TiCoPd2 (space group P4/mmm, no. 123) by r²SCAN => Ti 3d partial density of states at the Fermi level per eV per Ti atom 0.38, Co 3d partial density of states at the Fermi level per eV per Co atom 0.91, Pd 4d partial density of states at the Fermi level per eV per Pd atom 0.19
ScCrRu4Ga2 (space group P4/mmm, no. 123) by r²SCAN => Sc 3d partial density of states at the Fermi level per eV per Sc atom 0.33, Cr 3d partial density of states at the Fermi level per eV per Cr atom 0.48, Ru 4d partial density of states at the Fermi level per eV per Ru atom 0.91, Ga 4s partial density of states at the Fermi level per eV per Ga atom 0.056, Ga 4p partial density of states at the Fermi level per eV per Ga atom 0.20
La6CoPt2Br3 (space group C2/m, no. 12) by r2SCAN+rVV10 => La 5d partial density of states at the Fermi level per eV per La atom 0.92, La 4f partial density of states at the Fermi level per eV per La atom 0.11, Co 3d partial density of states at the Fermi level per eV per Co atom 0.12, Pt 5d partial density of states at the Fermi level per eV per Pt atom 0.046, Br 4p partial density of states at the Fermi level per eV per Br atom 0.043
La6Mg2FeCo (space group R3m, no. 160) by r²SCAN => La 5d partial density of states at the Fermi level per eV per La atom 1.27, La 4f partial density of states at the Fermi level per eV per La atom 0.13, Fe 3d partial density of states at the Fermi level per eV per Fe atom 0.33, Co 3d partial density of states at the Fermi level per eV per Co atom 0.25
CeEuAl2O6 (space group Imm2, no. 44) by r²SCAN => Ce 5d partial density of states at the Fermi level per eV per Ce atom 0.011, Ce 4f partial density of states at the Fermi level per eV per Ce atom 5.38, Eu 5d partial density of states at the Fermi level per eV per Eu atom 0.040, Eu 4f partial density of states at the Fermi level per eV per Eu atom 4.18, Al 3p partial density of states at the Fermi level per eV per Al atom 0.002, O 2p partial density of states at the Fermi level per eV per O atom 0.053
ZrRe2 (space group P63/mmc) by r²SCAN => Zr 4d partial density of states at the Fermi level per eV per Zr atom 0.62, Re 5d partial density of states at the Fermi level per eV per Re atom 0.73
Zr2TiCo3 (space group Imma, no. 74) by r²SCAN => Zr 4d partial density of states at the Fermi level per eV per Zr atom 0.69, Ti 3d partial density of states at the Fermi level per eV per Ti atom 0.70, Co 3d partial density of states at the Fermi level per eV per Co atom 0.20
antiperovskite Fe3RhN (space group Pm-3m) by r²SCAN => Fe 3d partial density of states at the Fermi level per eV per Fe atom 0.82, Rh 4d partial density of states at the Fermi level per eV per Rh atom 0.38, N 2p partial density of states at the Fermi level per eV per N atom 0.10
Y2ZrNbN4 (space group P2/m) by r²SCAN => Y 4d partial density of states at the Fermi level per eV per Y atom 0.23, Zr 4d partial density of states at the Fermi level per eV per Zr atom 0.47, Nb 4d partial density of states at the Fermi level per eV per Nb atom 1.20, N 2p partial density of states at the Fermi level per eV per N atom 0.12
Ta2TeSe2 (space group C2/m, no. 12) by r2SCAN+rVV10 => Ta 5d partial density of states at the Fermi level per eV per Ta atom 0.61, Te 5s partial density of states at the Fermi level per eV per Te atom 0.010, Te 5p partial density of states at the Fermi level per eV per Te atom 0.34, Se 4p partial density of states at the Fermi level per eV per Se atom 0.15
Mg5InGa (space group C2/c) by r²SCAN => In 5s partial density of states at the Fermi level per eV per In atom 0.075, In 5p partial density of states at the Fermi level per eV per In atom 0.38, Ga 4s partial density of states at the Fermi level per eV per Ga atom 0.077, Ga 4p partial density of states at the Fermi level per eV per Ga atom 0.40
NbGe (space group P213) by r²SCAN => Nb 4d partial density of states at the Fermi level per eV per Nb atom 0.58, Ge 4s partial density of states at the Fermi level per eV per Ge atom 0.013, Ge 4p partial density of states at the Fermi level per eV per Ge atom 0.15
Ag5Au4Sn (space group P-1, no. 2) by r²SCAN => Ag 4d partial density of states at the Fermi level per eV per Ag atom 0.048, Au 5d partial density of states at the Fermi level per eV per Au atom 0.081, Sn 5s partial density of states at the Fermi level per eV per Sn atom 0.11, Sn 5p partial density of states at the Fermi level per eV per Sn atom 0.60
Zn5Al3 (space group Cmmm, no. 65) by r²SCAN => Zn 3d partial density of states at the Fermi level per eV per Zn atom 0.011, Al 3p partial density of states at the Fermi level per eV per Al atom 0.30
MgZn3Sb3 (space group R-3, no. 148) by r²SCAN => Zn 3d partial density of states at the Fermi level per eV per Zn atom 0.016, Sb 5s partial density of states at the Fermi level per eV per Sb atom 0.006, Sb 5p partial density of states at the Fermi level per eV per Sb atom 0.59
Sr3AcMn2O8 (space group Amm2, no. 38) by r2SCAN+U => Sr 4d partial density of states at the Fermi level per eV per Sr atom 0.002, Mn 3d partial density of states at the Fermi level per eV per Mn atom 0.17, Ac 6d partial density of states at the Fermi level per eV per Ac atom 0.004, Ac 5f partial density of states at the Fermi level per eV per Ac atom 0.001, O 2p partial density of states at the Fermi level per eV per O atom 0.030
Rh3PtIn4 (space group I4/mmm) by r²SCAN => Rh 4d partial density of states at the Fermi level per eV per Rh atom 0.69, Pt 5d partial density of states at the Fermi level per eV per Pt atom 0.25, In 5s partial density of states at the Fermi level per eV per In atom 0.034, In 5p partial density of states at the Fermi level per eV per In atom 0.22
Cd2InBi5 (space group Cm, no. 8) by r2SCAN+rVV10 => Cd 4d partial density of states at the Fermi level per eV per Cd atom 0.008, In 5s partial density of states at the Fermi level per eV per In atom 0.18, In 5p partial density of states at the Fermi level per eV per In atom 0.21, Bi 6s partial density of states at the Fermi level per eV per Bi atom 0.028, Bi 6p partial density of states at the Fermi level per eV per Bi atom 0.43
CoPd7 (space group I4/mmm, no. 139) by r²SCAN => Co 3d partial density of states at the Fermi level per eV per Co atom 1.11, Pd 4d partial density of states at the Fermi level per eV per Pd atom 0.90
Nb12MoAl3 (space group Pmmm) by r²SCAN => Nb 4d partial density of states at the Fermi level per eV per Nb atom 1.03, Mo 4d partial density of states at the Fermi level per eV per Mo atom 0.47, Al 3p partial density of states at the Fermi level per eV per Al atom 0.28
RbAg2Br6 (space group C2/m, no. 12) by r2SCAN+rVV10 => Ag 4d partial density of states at the Fermi level per eV per Ag atom 0.40, Br 4p partial density of states at the Fermi level per eV per Br atom 0.31
HfTi5Pd6 (space group Cmmm) by r²SCAN => Hf 5d partial density of states at the Fermi level per eV per Hf atom 0.80, Ti 3d partial density of states at the Fermi level per eV per Ti atom 1.22, Pd 4d partial density of states at the Fermi level per eV per Pd atom 0.27
Mg2Ir5B2P (space group P4/mbm, no. 127) by r²SCAN => Ir 5d partial density of states at the Fermi level per eV per Ir atom 0.30, B 2p partial density of states at the Fermi level per eV per B atom 0.091, P 3p partial density of states at the Fermi level per eV per P atom 0.27
TmNiSi2 (space group Cmcm, no. 63) by r²SCAN => Tm 5d partial density of states at the Fermi level per eV per Tm atom 0.45, Ni 3d partial density of states at the Fermi level per eV per Ni atom 0.29, Si 3p partial density of states at the Fermi level per eV per Si atom 0.19
SrFe2AsP (space group I4mm, no. 107) by r²SCAN => Sr 4d partial density of states at the Fermi level per eV per Sr atom 0.076, Fe 3d partial density of states at the Fermi level per eV per Fe atom 0.14, As 4s partial density of states at the Fermi level per eV per As atom 0.006, As 4p partial density of states at the Fermi level per eV per As atom 0.042, P 3p partial density of states at the Fermi level per eV per P atom 0.042
La2Zn4GaAl3 (space group P-4m2) by r²SCAN => La 5d partial density of states at the Fermi level per eV per La atom 0.61, La 4f partial density of states at the Fermi level per eV per La atom 0.074, Zn 3d partial density of states at the Fermi level per eV per Zn atom 0.012, Ga 4s partial density of states at the Fermi level per eV per Ga atom 0.036, Ga 4p partial density of states at the Fermi level per eV per Ga atom 0.25, Al 3p partial density of states at the Fermi level per eV per Al atom 0.29
Ba2AuSi2 (space group C2/m) by r²SCAN => Ba 5d partial density of states at the Fermi level per eV per Ba atom 0.43, Au 5d partial density of states at the Fermi level per eV per Au atom 0.097, Si 3p partial density of states at the Fermi level per eV per Si atom 0.56
Ba2Pd6ZnP (space group R-3m) by r²SCAN => Ba 5d partial density of states at the Fermi level per eV per Ba atom 0.36, Pd 4d partial density of states at the Fermi level per eV per Pd atom 0.67, Zn 3d partial density of states at the Fermi level per eV per Zn atom 0.024, P 3p partial density of states at the Fermi level per eV per P atom 1.39
CaNi2B2 (space group C2/c) by r²SCAN => Ca 3d partial density of states at the Fermi level per eV per Ca atom 0.13, Ni 3d partial density of states at the Fermi level per eV per Ni atom 0.22, B 2p partial density of states at the Fermi level per eV per B atom 0.18
Sc2Ir5Si3 (space group Cmc21, no. 36) by r²SCAN => Sc 3d partial density of states at the Fermi level per eV per Sc atom 0.29, Ir 5d partial density of states at the Fermi level per eV per Ir atom 0.18, Si 3p partial density of states at the Fermi level per eV per Si atom 0.10
Pd5AlSe (space group P4/mmm, no. 123) by r²SCAN => Pd 4d partial density of states at the Fermi level per eV per Pd atom 0.44, Al 3p partial density of states at the Fermi level per eV per Al atom 0.27, Se 4p partial density of states at the Fermi level per eV per Se atom 0.68
KMn5Cl12 (space group P21/m, no. 11) by r2SCAN+U+rVV10 => Mn 3d partial density of states at the Fermi level per eV per Mn atom 0.11, Cl 3p partial density of states at the Fermi level per eV per Cl atom 0.10